Simulation summary

Within PBEsol on HSE06 geometries, Si replacing Al neighboring C replacing O in alpha-alumina (charge +1, spin 1, about C1 symmetry, nucleus: Al with 5 O at 1.83 to 2.03 Å and 1 C at 2.14 Å, 2.14 Å from the atom with the most spin) is found to have a ²⁷Al quadrupolar coupling constant of 3.21 MHz and a Voronoi spin population of the atom of 0.039 electrons. Within RPBE + harmonic transition-state theory on rescaled rev-vdW-DF2 geometries and vibrations, outward C diffusion at Ti(0001) (C areal density 1.9 nm⁻², from the energetically preferred site 2.15–4.3 Å below the surface to that in the top 2.15 Å) (remark: the same calculation in rev-vdW-DF2 missed its lab check; magnetic, but relaxed without spin; a whole plane shifted sideways, so it may depend on the slab's size) is found to have a log₁₀ rate constant (s⁻¹) at 200 °C of -6.2, a log₁₀ rate constant (s⁻¹) at 300 °C of -2.8 and a log₁₀ rate constant (s⁻¹) at 400 °C of -0.4. defect complex V_O + 2 H near the heterointerface of an amorphous Al$_2$O$_3$ film on amorphous SiO$_2$ (1.7 Å into the a-SiO$_2$ from interface 1) was studied in DFT-HSE06 (remark: one site in one model; not checked against measurements), where its total detachment energy of 2 H to free atoms at unchanged charge state +2 equals 5.88 eV, its total detachment energy of 2 H to free atoms at unchanged charge state +1 equals 3.42 eV, its total detachment energy of 2 H to free atoms at unchanged charge state 0 equals 3.84 eV, its total energy gain from adding 2 free H atoms, with the Fermi level in the middle of the gap of amorphous Al$_2$O$_3$ equals 5.86 eV and its passivation energy gain relative to 2 free H atoms (positive = bound), for the Fermi level at E$_C$ in a-Al$_2$O$_3$ equals 3.84 eV. Within rev-vdW-DF2//r²SCAN+rVV10, the reaction RuO4 → RuO3* + O* (dissociative adsorption) on pristine Ir(111) surface (cell cross-section 1.02 nm² parallel to the surface) (remark: r2SCAN+rVV10 missed its lab check on barriers; a barrierless path may exist; a lower path may exist) is found to have an activation barrier from the adsorbed state of 0.39 eV, a saddle-point energy relative to the separated reactants of -2.41 eV and a backward reaction barrier of 0.36 eV. The reaction H(surface) + HBr(g) → Br(surface) + H2(g) on diamond(100)-(2×1), with one H on each dimer atom, after replacing 4.0 H per nm² by Br (simulation cell with a 1.01 nm² cross-section parallel to the surface) was studied in HSE06//r²SCAN+rVV10 (remark: r2SCAN+rVV10 missed its lab check on metals), where its mean reaction energy between zero coverage and this coverage equals 0.90 eV and its incremental reaction energy, averaged from 1.0 per nm² up to this coverage equals 0.91 eV. Within ωB97M-V/C-PCM//B3LYP-D4 with no outer waters and a literature proton hydration energy, the reaction [Mg(SO$_4$)(H$_2$O)$_5$](aq) ⇌ [Mg(SO$_4$)(OH)(H$_2$O)$_4$]⁻(aq) + H⁺(aq) (ligand, in any protonation state: sulfate) (remark: the same calculation in ωB97M-V/SMD missed its lab check) is found to have a pKa value at 25 °C of 13.3. Within rev-vdW-DF2, a bilayer of α-In2Se3-type Al2Te3 (fourfold side down) on α-In2Se3-type Al2Te3 (fourfold side up) in AcBbA BcCaB stacking (sites lettered from the bottom, anions in capitals) (remark: not checked against measurements; sensitive to the choice of valence shells) is found to have a vertical distance between the nearest atomic planes of adjacent layers of 3.486 angstrom. Within DFT-PBEsol, the band of the symmetric Hf-N stretch of NH2 bonded to Hf (one mode per cell) at the reacting site after the step N-H* + N-Hf(NH2)3* → (N)2Hf(NH2)2* + NH3 (earlier: HfCl4 binds at N-H and loses Cl as HCl, then NH3 replaces the grafted group's Cl with NH2, releasing HCl (three times)) on AlN(10-10), with one NH2 on each top Al and one H on each top N (0.9 nm² cell) (remark: the product may have lower forms; less sure, as it couples to atoms that were held) is found to have a ν̃_harm of 565 1/cm. Within DD-PBE0 on HSE06 geometries, Hf replacing Si neighboring B replacing Si in β-silicon nitride (charge 0, spin 1/2, about Cs symmetry, nucleus: N with 1 B at 1.56 Å and 2 Si at 1.73 to 1.74 Å, 2.5 Å from the atom with the most spin, mean of 2 alike) is found to have an a$_{iso}$(¹⁴N) of 4.85 MHz, an axial part b of the ¹⁴N hyperfine interaction (A∥ = a$_{iso}$ + 2b) of 2.67 MHz, a quadrupolar coupling constant C$_Q$ for nitrogen-14 of -2.46 MHz and a Voronoi spin population of the atom of 0.045 electrons. Within DFT-r2SCAN, a Zn atom (bonded to 4 O; 2.63 Å from the defect) at interstitial H (charge -1; as a hydroxyl; nearest metals Zn at 2.6 Å, Ga at 2.7 Å, In at 2.7 Å, In at 2.7 Å and Zn at 3.1 Å) in amorphous InGaZnO_x (In/Ga/Zn molar ratio 2/1/1) (remark: such values missed their lab check; a learned potential made the glass; it may ionize in a larger cell; metals trap two of the electrons, and in HSE06 such forms are almost never as stable as charge +1) is found to have a zinc-67 quadrupolar coupling C_Q of 12.6 MHz and a η (EFG) of 0.82. the reaction Ta(NH2)Cp(CO)2* → Ta(NH2)Cp(CO)* + CO* on N-terminated ε-TaN(10-11) was studied in rev-vdW-DF2 (remark: this method missed its lab check), where its activation energy (E$_a$) relative to the adsorbed reactant state equals 0.34 eV. Within DFT-r2SCAN, Cr migration by the vacancy mechanism in IrAl (Pm-3m) (on Al's site, paired with a vacancy of Al) (remark: not checked against measurements; the ideal crystal is unstable in this method; activation energies built on it missed their lab check) is found to have a barrier to long-range 3D migration of 3.48 eV and a maximum saddle-point energy of the dopant-moving jumps, with the lowest dopant–vacancy pair as zero of 3.48 eV.